With rev-vdW-DF2, we obtain for the band of the bend of OH bonded to two Zn (mixed with the bend of OH bonded to Ga; the higher in wavenumber of 2 such; one mode per cell) at the reacting site after the step O-H* + AlMe3 → O-AlMe2* + CH4 on amorphous InGaZnO4 with 6.9 OH per nm² (1.2 nm² cell) (remark: such values missed their lab check in r2SCAN+rVV10; one small patch, and a learned potential made the glass; the product may have lower forms) a harmonic frequency ω of 865 cm⁻¹.

With ωB97M-V/C-PCM//B3LYP-D4, we obtain for the cleavage of the Si–Ge bond by HF in water for the Si(GeH3)(SiH3)(OH)-GeH3 cluster model of SiGe (explicit solvation by 3 further H2O, 1 mol dm⁻³ etchant, by an associative mechanism) (remark: this method missed its lab check; the change with temperature is unreliable; ωB97M-V's barriers for Ge and SiGe are far above those from measured etch rates) a log10 of the Eyring rate constant per bond (s⁻¹) at 80 °C and 1 M etchant of -1.3.

Calculations on Ga-site Cr at a perfect 60° dislocation with Ga core in cubic gallium monoarsenide (F-43m, #216) (Burgers vector 1/2⟨110⟩, line along ⟨110⟩, glide plane (111), core structure: glide set, with a 5/7 ring and a single period, one defect per 16.0 Å of line) with dielectric-dependent r2SCAN hybrid on r2SCAN geometries (remark: the same calculation in r2SCAN missed its lab check in Si; includes the potential of a charged line, which depends on the cell) yield an Eb to the dislocation (q = -1, Eb > 0 attractive) of 0.87 eV.

Calculations on an α-PbO2-type (TiO2)_16 cell with La occupying 1 and V occupying 1 of the Ti positions (stress-free, lowest-energy arrangement identified) with r2SCAN+rVV10 (remark: this method missed its lab check; the rutile cell is partly reconstructed; the rutile cell can't hold a distortion that may lower it; the α-PbO2-type cell is partly reconstructed; these methods wrongly put other TiO2 phases below rutile; the α-PbO2-type cell's phonons weren't tested) yield an E_rel (rutile reference) of -52.9 meV per formula unit.

Calculations on gas-phase PH3 oxidative addition at the iridium center of [Ir(acac)(CO)] affording [IrH(acac)(PH2)(CO)] (acac: acetylacetonate) with ωB97X-D3(BJ) yield an entropy change of the reaction at 298 K and 1 bar of -147.4 J/(mol K) and a zero-point vibrational energy contribution to the heat of reaction of 7.6 kJ mol⁻¹.

Calculations on a nitrogen dopant on an arsenic site (N_As) in cubic ordered AlSb0.125As0.875 (F-43m, #216) (ordered alloy, 24g site, 4 Al neighbours at a mean 2.47 Å) with DFT-r2SCAN yield a Bader charge on N for defect charge state q = 0 of -2.45 e.

With r2SCAN-D4/SMD//B3LYP-D4 with 12 explicit outer waters, we obtain for the aqueous equilibrium [Ge(OH)6]²⁻ + C2H5NO2 ⇌ [Ge(C2H3NO2)(OH)4]²⁻ + 2 H2O (ligand, in any protonation state: acetohydroxamate) (remark: not checked against measurements, and ωB97M-V/SMD's mean absolute error on binding constants is 2.5 log units) a log K value for the reaction at 25 °C of 6.3.

With r2SCAN on r2SCAN+rVV10 geometries, we obtain for the reaction Sn-O + NH3 → Sn-NH2 + H-O of one molecule with one Sn-O bond in SnO2 in the amorphous state (local geometry of one bond selected for a low transition state: length 2.01 Å, Sn–O–Sn angles involving it 132° and 138°, 6 O nearest neighbours at the attacked Sn, 3 Sn at the leaving O) (remark: not checked against measurements; a learned potential made the glass; other bonds change too; the search is unsure in glasses with a metal) an E(pre-reaction complex) − E(empty glass) − E(free molecule) of -0.13 eV.

Calculations on Ga on In's site next to a vacancy of In in bixbyite In2O3 (Ia-3) (on the In site with 6 O neighbours at a mean 2.19 Å and the In site with 6 O neighbours at a mean 2.19 Å, net spin 0 μB at charge -1 and 1 μB at charge -2, in a metastable form at charge -1) with HISS (remark: one charge is never the lowest (negative U); this method missed its lab check) yield a (-/2-) double acceptor level above the valence band of 2.75 eV and a (-/2-) double acceptor level below the conduction band of 0.80 eV.

With RPBE, we obtain for migration of the N_C–v_C pair in rock-salt tantalum(IV) carbide (path: the lowest for long-range travel) (remark: a rival form or path lies close; not checked against measurements) a pressure derivative of the migration barrier, dE_m/dP of 6.5 Å3, a minimum ∂Em/∂ε_biax over orientations, (001) plane, tensile strain positive of -282 meV/%, a maximum ∂Em/∂ε_biax over orientations, (001) plane, tensile strain positive of -149 meV/%, a lower limit over orientations of the slope of hopping barrier versus tensile strain, uniaxial loading along [100] of -137 meV/% and a maximum strain derivative of the migration barrier over orientations, uniaxial stress along [100] (tensile strain positive) of -24 meV/%.

Calculations on near-interfacial V_O defect with one F atom added, a-SiO2 on a-InGaZnO4 (6.4 Å from interface 1 on the amorphous InGaZnO4 side) with DFT-r2SCAN (remark: one site in one model; a nearby site is lower; a lower state of another sort isn't counted; a lower structure may be missing; not checked against measurements) yield an Eb(F) referenced to F interstitial 5.1 Å inside a-InGaZnO4, bound > 0, EF = EV of a-InGaZnO4 of 2.08 eV.

With HSE06 on r2SCAN+rVV10 geometries, we obtain for polar Pca2₁ ZrO2 containing Eu on 12.5% of cation sites together with compensating O-site vacancies on 3.12% of O sites (no applied stress, one quasirandom Zr28Eu4O62 supercell, single-domain homogeneous reversal by way of the T phase (P4_2/nmc)) (remark: not checked against measurements; a more distorted form of the stress-free polar phase is lower; the tetragonal structure is distorted; the reversed state isn't stable) a barrier to reach the tetragonal phase of 8.0 meV per formula unit.

Calculations on the band of the rock of CH3 bonded to Si (mixed with the antisymmetric Si-C stretch of CH3 bonded to Si; the 2nd highest in wavenumber of 3 such; 2 modes per cell) at the reacting site before the step O-SiMe3* + BCl3 → O-BCl2* + SiMe3Cl (earlier: SiMe3(NMe2) binds at O-H and loses NMe2 as HNMe2) on α-cristobalite SiO2(101) with a single-silanol density of 4.9 nm⁻² (cell covering 1.6 square nanometres) with rev-vdW-DF2 (remark: not checked against measurements) yield an IIR per cell (E ⊥ surface) of 0.4 km/mol.

With ωB97X-D3(BJ), we obtain for the gas-phase abstraction MoO2Br2 + GeH3 → MoO2Br + GeH3Br a q_Mo (Hirshfeld, product 1) of 0.83 e, a r(Ge–Br) for the bond formed in the second product of 2.30 angstrom, a Mayer bond order (MBO) of the newly formed Ge–Br bond in the second product of 1.01 and a net charge on Ge in the second product from Hirshfeld population analysis of 0.30 e.

With TASK, we obtain for an interstitial O defect in the near-interface region of a SiO2/4H-SiC(1-100) stack (0.1 Å from interface 2 in a-SiO2, bonded to 3 Si for q = +2 and to 2 Si for q = -2) (remark: one site in one model; a metastable level in HSE06; its rebonding leaves an atom further out short of a bond; its depth differs with its charge; the same calculation in HSE06 missed its lab check) a -1/-2 CTL referenced to the 4H-SiC VBM of 2.43 eV.

Calculations on the reaction AlH3(N(CH3)3)* → AlH2(N(CH3)3)* + H* on Al-terminated γ-TiAl(110) precovered with 17.5 Al per nm² (1.37 nm² cell) with harmonic transition-state theory on RPBE//rev-vdW-DF2 (remark: may be too fast, as any rise to the separated fragments isn't counted) yield a log10 of the forward rate constant in s⁻¹ at 200 °C of 10.5, a log10 of the forward rate constant in s⁻¹ at 300 °C of 11.1, a log10 of the forward rate constant in s⁻¹ at 400 °C of 11.4 and a log10 of the probability of reaction per surface impingement from the gas at 300 °C of -2.4.

Calculations on an aluminum dopant on a silicon site paired with a titanium dopant on a silicon site (Al_Si–Ti_Si) in β-trisilicon tetranitride (P6_3/m, #176) (charge 0, spin 1/2, about C1 symmetry, nucleus: Si with 4 N at 1.73 to 1.74 Å, 3.34 Å from the atom with the most spin) with r2SCAN on HSE06 geometries yield an atomic spin population (Voronoi partitioning) of 0.000 electrons.

With HSE06 on r2SCAN+rVV10 geometries, we obtain for Li/P co-substituted GaN in the layered hexagonal phase, kept flat, with cation-site fractions of 8.33% and 8.33%, respectively (fully relaxed Ga40Li4P4N48 supercell, one special quasi-random structure) (remark: not checked against measurements) a ΔE_VBM with respect to the wurtzite phase (aligned at anion sites) of 0.02 eV and a CBM offset from the wurtzite phase with alignment at the anions of 0.23 eV.

Calculations on single Sr atom on freestanding pristine monolayer 1T-HfS2 (adatom at its adsorption site, supercell with 48 sheet atoms) with HSE06+rVV10 on r2SCAN+rVV10 geometries (remark: the spin state depends on the k-mesh) yield a highest occupied eigenvalue aligned to the electrostatic vacuum potential on the atom's side of -3.72 eV and a lowest unoccupied eigenvalue aligned to the electrostatic vacuum potential on the atom's side of -3.45 eV.

With ωB97M-V/C-PCM//B3LYP-D4 with no outer waters, we obtain for the aqueous equilibrium [Ce(H3SiO4)(H2O)7]³⁺ + H3SiO4⁻ ⇌ [Ce(H3SiO4)2(H2O)6]²⁺ + H2O (ligand, in any protonation state: silicate) (remark: the same calculation in ωB97M-V/SMD missed its lab check) a log10 of the association constant at 25 °C of 31.3.

With DFT-HSE06, we obtain for arsenic in an interstitial position (As_i) in h-boron nitride (P6_3/mmc, #194) a minimum As–B interatomic distance in charge state -3 of 2.04 angstrom.

Calculations on an interstitial metal impurity, Ca, in hydrogenated amorphous Si with 10 at.% H (q = +2 e, Fermi level in mid-gap, arithmetic mean over the global-minimum sites of the cells) with DFT-r2SCAN (remark: not checked against measurements; a learned potential made the glass; the glass settled further in some cells) yield an incorporation energy with respect to bulk Ca of -1.35 eV and an E_sol vs. isolated Ca atom of -3.45 eV.

Calculations on Al(CH3CH(CH2)CH3)2F adsorbed on Al-terminated NiAl(100) with detailed balance with unit sticking on optB88-vdW//rev-vdW-DF2 (remark: the same calculation in rev-vdW-DF2 missed its lab check on binding energies; some starts fell apart, so it may be short-lived) yield a log10 k_des(200 °C) in s⁻¹ of -8.6, a log10 k_des(300 °C) in s⁻¹ of -3.9 and a log10 k_des(400 °C) in s⁻¹ of -0.5.

With RPBE on r2SCAN geometries, we obtain for an yttrium dopant on a silicon site (Y_Si) in orthorhombic titanium disilicide (Cmcm, #63) (energetically preferred site among the inequivalent ones) (remark: not checked against measurements) a solution energy of Y relative to bulk Y and bulk Si of 2.06 eV.

Calculations on an ordered monolayer of the amine C6H7N (R-NH2 → RNH2*, R = phenyl) on bare CoSi2(111), ending in a Si-Co-Si trilayer (molecular coverage 3.28 nm⁻², 2 per periodic cell) with BEEF-vdW on rev-vdW-DF2 geometries (remark: not checked against measurements) yield a work function of the unfunctionalized surface of 5.37 eV.

With r2SCAN ΔSCF on HSE06 geometries, we obtain for a Hf atom (bonded to 7 O at 2.07 to 2.30 Å; 4.0 Å into the amorphous HfO2 from the SiO2/HfO2 interface nearest the channel's upper face) in a stack of HfO2/SiO2 on Si0.5Ge0.5(001) strained to Si (remark: atoms' shifts narrowly missed their lab check; one small model of the interface; the alloy is an ordered stand-in; a final state kept from drawing electrons into an empty level; the frozen core made Hf's shifts 21% too large in test molecules) a Hf 4f CLS vs. mean BE inside a-HfO2 of 0.07 eV.

Calculations on the gas-phase ligand exchange Pt(MeCp)(CH3)3 + Al(C2H5)3 → Pt(C2H5)(MeCp)(CH3)2 + Al(C2H5)2(CH3) with PBE0-D3(BJ)//ωB97X-D3(BJ) (remark: not checked against measurements; a lower saddle may exist) yield an enthalpy change at 298 K from the separated reactants to the singlet activated complex of step 2 of 2 of 57.7 kJ mol⁻¹.

Calculations on cobalt in an interstitial position (Co_i) in corundum (aluminum(III) oxide) (charge state +1, 2 unpaired electrons, free-carrier scattering neglected, defect concentration 1 × 10²⁰ cm⁻³, directionally averaged) with PBEsol (partly with r2SCAN force constants) + T-matrix and Boltzmann transport (remark: the same calculation in r2SCAN missed its lab check on dopants that give free carriers; the defect's scattering is probably a little low; leaves out scattering by the defect's spin or reorientation) yield a κL reduction at 300 K of 23 % and a Δ(1/κ) at 300 K of 8.3 m K/kW.

With DFT-HSE06, we obtain for a silicon vacancy defect paired with fluorine in an interstitial position (v_Si–F_i) in 4H-carborundum (at the h site of Si, total magnetic moment 0 μ_B for q = +1 and 1 μ_B for q = 0) (remark: the same atoms are lower as another defect; the spin is unsure; the carrier changes its orbital on the way; from an extrapolated curve; such barriers missed their lab check, and real ones can be far lower) a classical barrier for hole capture at charge state 0 (configuration-coordinate diagram) of 0.00 eV.

With r2SCAN+rVV10, we obtain for the band of the symmetric Mo-O stretch of O bonded to Al and Mo (one mode per cell) at the reacting site after the step MoO2Cl2 → MoO2Cl* + Cl* on Al(111) with no preadsorbed species (cell covering 1.1 square nanometres) (remark: not checked against measurements; this method's intensities are noisy here, and weak ones by twofold or more; the product may have lower forms) an IIR per cell (E ⊥ surface) of 1.1 km/mol.

With PBEsol on r2SCAN geometries, we obtain for an interstitial metal impurity, Sr, in hydrogenated amorphous Si with 10 at.% H (total cell charge 0, mean over cells of the lowest-energy site) (remark: not checked against measurements; a learned potential made the glass; the glass settled further in some cells; this method may prefer other sites) an incorporation energy with respect to bulk Sr of -1.90 eV and an E_sol vs. isolated Sr atom of -3.71 eV.

With LAK on r2SCAN geometries, we obtain for a Zn atom (bonded to 3 O and 1 H; to 4 O without the defect; 1.77 Å from the defect) at interstitial H (charge -1; as H on metal; nearest metals Ga at 1.7 Å, Zn at 1.8 Å, Ga at 2.7 Å, Ga at 3.1 Å and In at 3.2 Å) in a-InGaZnO (In:Ga:Zn = 2:3:1) (remark: such values missed their lab check; a learned potential made the glass; usually not the lowest form at this charge) a C_Q (e²qQ/h) of ⁶⁷Zn of 16.5 MHz.